Calculated properties

With LDA, we obtain for Hf0.5Zr0.5O2 (polar orthorhombic, No. 29) doped with Y on 6.25% of cation sites and F on 3.12% of anion sites (σ = 0, Hf15Zr15Y2O62F2 SQS (one configuration), monodomain, direction 1 = longest axis, direction 3 = +P defined from the fluorite structure) (remark: not checked against measurements) an elastic stiffness constant C11 of 402 GPa, an elastic stiffness constant C22 of 395 GPa, an elastic stiffness constant C33 of 380 GPa, an elastic stiffness constant C23 of 136 GPa, an elastic stiffness constant C13 of 130 GPa and an elastic stiffness constant C12 of 166 GPa.
Calculations on a vacuum-separated Hf0.5Zr0.5O2 (201) slab containing 3 cation planes and constructed from the antipolar orthorhombic structure (space group Pbca) (indexing cell: 10.0 × 5.2 × 5.1 Å, cation order: alternating Hf/Zr planes, adsorbates: none) with PBEsol on r2SCAN+rVV10 geometries (remark: not checked against measurements) yield an E(parent bulk) − E(monoclinic P21/c bulk) of 40.9 meV per cation.
With r2SCAN with semicore states, we obtain for an O atom (bonded to 1 In and 2 Ga at 1.85 to 2.10 Å) (the higher in coupling of 2 such) in a-InGaZnO4 (quenched, defect-free, sample ID 2) (remark: such values missed their lab check; a learned potential made the glass) a ¹⁷O quadrupole coupling C_Q (eQV_zz/h) of 5.19 MHz.
With ωB97M(2)//PBE0-D3(BJ), we obtain for the gas-phase reaction HfMeCl3 → HfCl3 + Me (remark: not checked against measurements) a bond strength as the dissociation enthalpy at T = 298 K of 327.0 kJ/mol.
Calculations on electron-impact ion-pair formation from gas-phase MoO2Cl2(OH2) producing MoO2Cl2⁻ and H2O⁺ with B2GP-PLYP-D3(BJ)//ωB97X-D3(BJ) (remark: not checked against measurements) yield a thermochemical threshold at 0 K of 10.46 eV.
With r²SCAN, we obtain for O interstitial in amorphous In-Ga-Zn-O (In:Ga:Zn = 1:3:2) (site relaxing to an O–O peroxide dimer in the 0 charge state, with neighbors Ga at 1.87 Å and Zn at 2.06 and 2.44 Å on one end, Zn at 1.94 and 1.99 Å on the other) (remark: a learned potential made the glass; not checked against measurements, and a related check on crystals missed; one site in one model) a (0/−2) charge transition level above the VBM of 0.80 eV.
With PBEsol, we obtain for the nitrogen–hydrogen complex (N_{S}–H_{i}) in 2H-MoS2 (space group P6_3/mmc) (2H polytype, at the measured lattice, charge 0, C3v symmetry, local vibrational mode: the 2nd highest of 5, a bend or wag of H across its bond to N, 2-fold degenerate) a harmonic vibrational frequency of 851 cm^-1.
Calculations on the reaction H(surface) + HF(g) → F(surface) + H2(g) on mixed H/F-terminated Si(111), made from the one-H-per-top-Si-atom surface by replacing 0.9 H per nm² with F (in-plane supercell area: 1.15 nm2) with r2SCAN+rVV10 (remark: this method missed its lab check on metals) yield a mean energy of reaction for building up this coverage from zero of -1.03 eV.
With ωB97M-V/SMD//B3LYP-D4 with no outer waters, we obtain for the aqueous equilibrium [Fe(H2O)6]²⁺ + C3H3N2⁻ ⇌ [Fe(C3H4N2)(OH)(H2O)4]⁺ + H2O (ligand, in any protonation state: pyrazole) (remark: this method missed its lab check; the method's mean absolute error on like measurements is 8.1 log units) a common logarithm of the equilibrium binding constant at 25 °C of 13.7 and a standard Gibbs free energy change for the reaction at 25 °C of -78.0 kJ/mol.
With PBEsol ΔSCF on r2SCAN+rVV10 geometries, we obtain for a C atom (in C12H30HfN3; bonded to 3 H and C; one of 6 alike) of the adsorbed product of the step N-H* + Hf(NEt2)4 → N-Hf(NEt2)3* + HNEt2 on (0001)-oriented β-Si3N4 with surface concentrations of 6.0 × 10¹⁴ NH2/cm² and 6.0 × 10¹⁴ NH/cm² (coverage = 0.67/nm2) (remark: not checked against measurements; the product may have lower forms) a core-level C 1s binding-energy shift (relative to C bonded to 3 H and C in gaseous Hf(NEt2)4) of -1.08 eV.
With LC-ωPBE-D3(BJ)/SMD//B3LYP-D4, we obtain for the breaking of the Si-N bond by F⁻(aq) in silicon nitride modeled as the cluster Si(NH2)2F-NHSiH3 (6 extra explicit H2O, [etchant] = 1 M, associative pathway) (remark: this method missed its lab check) a Gibbs free energy change for forming the third intermediate (adduct) from the isolated reactants at 25 °C of -28.4 kJ/mol, a ΔG(isolated reactants → TS4 with 2 H transfers) at 25 °C of 25.7 kJ/mol, a free energy of the adduct INT4 relative to the isolated reactants at 25 °C of -7.7 kJ/mol, a Gibbs energy of the fifth transition state relative to the separated reactants (Si-F forms and H transfer, 25 °C) of 31.9 kJ/mol, a free energy of intermediate 5 (adduct) at 25 °C with respect to the separated reactants of -8.2 kJ/mol and a Gibbs free energy of intermediate 6 (adduct) relative to the separated reactants at 25 °C of -4.4 kJ/mol.
Calculations on a freestanding nanowire (growth direction [111], diameter 0.64 nm) of cubic RhSi (space group P2_13) (periodic Rh10Si10 cell of 20 atoms, current parallel to the wire, at 300 K) with RPBE on rescaled r2SCAN geometries (remark: not checked against measurements) yield a ballistic electrical conductance for a chemical potential shift of -0.2 eV of 3.19 G₀, a ballistic electrical conductance for a chemical potential shift of -0.1 eV of 1.74 G₀, a ballistic electrical conductance for a chemical potential shift of +0.1 eV of 1.16 G₀ and a ballistic electrical conductance for a chemical potential shift of +0.2 eV of 0.684 G₀.
With r2SCAN on HSE06 geometries, we obtain for the silicon–oxygen complex (Si_{Hf}–O_{i}) in monoclinic HfO2 (charge +1, spin 1/2, about C1 symmetry, nucleus: O with 1 Si at 1.77 Å and 2 Hf at 2.08 to 2.18 Å, 2.28 Å from the atom with the most spin) (remark: in a test radical the isotropic part was over 25% off the all-electron value) an isotropic part of the ¹⁷O hyperfine tensor of -21.5 MHz and an anisotropic ¹⁷O hyperfine coupling constant b (A∥ = a + 2b) of -18.7 MHz.
With r²SCAN, we obtain for silicon incorporated on the zirconium sublattice in monoclinic ZrO2 (space group P2_1/c) (charge 0, C1 symmetry, atom: the defect's Si, with 4 O as neighbours) (remark: the structure may be metastable in r2SCAN) an Einstein frequency along the stiffest axis (all other atoms fixed) of 634 cm^-1, an Einstein wavenumber along the intermediate principal axis (all other atoms fixed) of 620 cm^-1 and a single-atom vibrational frequency in the softest direction with all other atoms frozen of 514 cm^-1.
With HSE06 on r2SCAN geometries, we obtain for an extra Mg atom in amorphous MgAl2O4 (charge 0, mean over cells' lowest sites) (remark: not checked against measurements; a learned potential made the glass; charge or spin leaves the guest in some cells) a solution energy referenced to the isolated Mg atom of -0.31 eV.
With r2SCAN-D4//ωB97X-D3(BJ), we obtain for electron-impact cracking of CCl2BrI gas to CCl2Br⁺ + I + 2e⁻ a thermochemical threshold at 0 K of 9.37 eV.
With r²SCAN, we obtain for the intrinsic stacking fault on (111) in a random zinc-blende In0.75Al0.25P alloy (without segregation) a dilatation normal to the fault of 0.019 Å.
Calculations on the band of the Si-O stretch of O bonded to Hf and Si (mixed with the motion of the slab's own bonds; one mode per cell) at the reacting site after the step HfCl4 → HfCl3* + Cl* on bare α-quartz SiO2(0001), closed by siloxane bridges (1.4 nm² cell) with r2SCAN+rVV10 (remark: such values missed their lab check in r2SCAN+rVV10; the product may have lower forms) yield a harmonic frequency of 1014 cm^-1.
Calculations on HfCl4 adsorbed on a full inhibitor layer of trichloro(propyl)silane (bound by Si(nPr)Cl3 → SiC3H7Cl* + 2 Cl*; 1.3 per nm²) on clean Ru(0001) (1.57 nm² periodic slab model) with optB88-vdW//r2SCAN+rVV10 (remark: not checked against measurements; the inhibitors move aside, over an unknown barrier) yield an adsorption energy for molecular (undissociated) adsorption, negative if favourable of -2.05 eV.
Calculations on an ordered monolayer of the thiol C12H23F3S (R-SH → RS* + ½ H2, R = 12,12,12-trifluorododecyl) on clean Cu(111) (1-molecule cell, 3.64 molecules/nm²) with rev-vdW-DF2 (remark: this kind of calculation missed its lab check; without the metal adatoms that real thiolates bind; such changes were mostly too negative) yield a work function shift relative to the uncoated surface of 0.28 eV.
Calculations on a freestanding SnO2 thin film with (001) surfaces and 6 cation layers derived from the orthorhombic α-PbO2-type structure (Pbcn) (indexed with a = 4.7 Å, b = 5.7 Å, c = 5.2 Å, no adsorbates) with PBEsol on r2SCAN+rVV10 geometries (remark: not checked against measurements) yield a surface energy (mean of both faces) of 1.6 J/m2, an energy above the bulk P42/mnm rutile phase of 479.9 meV per cation, a relative energy of the corresponding bulk phase (bulk rutile, P42/mnm, taken as zero) of 42.4 meV per cation and a magnitude of the vacuum-level offset between the two faces of 0.00 eV.
With r2SCAN+rVV10, we obtain for the reaction Ru(tmm)(CO)3 → C7H5O3Ru* + H* (by C-H scission; Ru(tmm)(CO)3 = tricarbonyl(trimethylenemethane)ruthenium) at a full inhibitor layer of pyridine (bound by pyridine → C5H4N* + ½ H2; 4.6 per nm²) on bare Mo(110) (1.54 nm² cell) a reacting C–H bond distance at the saddle point of 1.54 Å, a reacting H–Mo bond distance at the saddle point of 1.96 Å and a reacting C–Mo bond distance at the saddle point of 2.42 Å.
With optB88-vdW//rev-vdW-DF2, we obtain for the surface reaction Ta(NH)F(a) → Ta(NH)(a) + F(a) on the N termination of ε-TaN(10-11) (remark: this method puts whole depositions too far uphill) a Δ_rE for separately adsorbed species of 0.30 eV.
With LAK on r2SCAN geometries, we obtain for a Zn atom (neighbours O at 1.96, 1.96, 2.06 and 2.07 Å; nearest metal Zn at 2.88 Å; 4.1 Å from the defect) at an O vacancy (charge +1; the missing O was bonded to 1 Ga and 3 Zn; nearest metals Ga at 1.9 Å, Zn at 2.2 Å, Zn at 2.3 Å, Zn at 2.5 Å and Zn at 3.5 Å) in amorphous Ga-Zn oxide (Ga:Zn = 1:2) (remark: not checked against measurements; a learned potential made the glass; it may ionize in a larger cell; the isotropic part lacks core polarization; this form is never the stable one in HSE06) a contact hyperfine coupling to the Zn-67 nucleus of 12.9 MHz, a principal ⁶⁷Zn HFCC (smallest in magnitude) of 12.4 MHz, a principal ⁶⁷Zn hyperfine coupling constant of intermediate magnitude of 12.6 MHz and a largest-magnitude principal component of the zinc-67 hyperfine interaction of 13.7 MHz.
Calculations on a wurtzite-type Ga0.67Sc0.33N(0001) capacitor with Ti-terminated TiN(111) electrodes at zero bias (8-cation-layer film, minority cations ordered in zigzag chains, rocksalt TiN electrodes strained to the film lattice, monodomain) with r2SCAN+rVV10 (remark: not checked against measurements; an interface reacted) yield an out-of-plane polarization ratio P_mid-film/P_bulk of 99 %.
With r²SCAN, we obtain for carbon at an interstitial site in rutile MgF2 (space group P4_2/mnm) (remark: the guest may have taken a host atom's site) a net atomic charge of C from Bader analysis, defect charge state -3 of -2.28 e.
Calculations on gaseous MoO2I⁺ (cation of: iododioxomolybdenum) with ωB97M-V//ωB97X-D3(BJ) yield a multiplicity of the electronic ground state of 1.
With optB88-vdW on rev-vdW-DF2 geometries, we obtain for an ordered monolayer of the thiol C11H24S (R-SH → RS* + ½ H2, R = undecyl) on clean Au(111) (remark: not checked against measurements; without the metal adatoms that real thiolates bind; without the herringbone reconstruction; a small difference, which magnifies errors) a reaction energy per additional molecule as coverage goes from 3.92 to 4.58 nm⁻² (negative if favourable) of -2.0 eV and a reaction energy per additional molecule as coverage goes from 4.58 to 5.49 nm⁻² (negative if favourable) of -0.8 eV.
With r2SCAN+rVV10, we obtain for La-doped antipolar orthorhombic Pbca Hf0.5Zr0.5O2 with 6.25% La on the cation sites and 1.56% charge-compensating O vacancies on the O sites (coherent with the (001) plane of the polar phase at +1% biaxial strain, in its own most stable orientation, one SQS supercell (Hf15Zr15La2O63)) a Q_Bader(La), mean of 2.14 e, a Q_Bader(Hf), mean of 2.73 e, a Q_Bader(Zr), mean of 2.68 e and a Q_Bader(O), mean of -1.36 e.
Calculations on the reaction SiH2F* → SiHF* + H* on Ni/Si-terminated NiSi(111) with optB88-vdW//rev-vdW-DF2 (remark: the same calculation in rev-vdW-DF2 missed its lab check) yield a reaction barrier measured from the adsorbed reactant of 0.55 eV.
Calculations on silicon incorporated on the oxygen sublattice in α-BeO with r²SCAN (remark: the spin is unsure) yield a number of unpaired electrons (q = -2) of 0.0.
Calculations on ZrPtGa (space group P-62c) (r2SCAN structure) with LAK + Boltzmann transport with a constant mean free path (remark: not checked against measurements) yield a [ρ(B) − ρ(0)]/ρ(0) (orbital, B ⊥ J, mean of three axes, Bλ = 100 T nm) of 1.7 %, a [ρ(B) − ρ(0)]/ρ(0) (orbital, B ⊥ J, mean of three axes, Bλ = 1000 T nm) of 60 %, an ordinary (orbital) longitudinal magnetoresistance averaged over three axes at a field–mean-free-path product of 100 T nm of 0.71 % and an ordinary (orbital) longitudinal magnetoresistance averaged over three axes at a field–mean-free-path product of 1000 T nm of 19 %.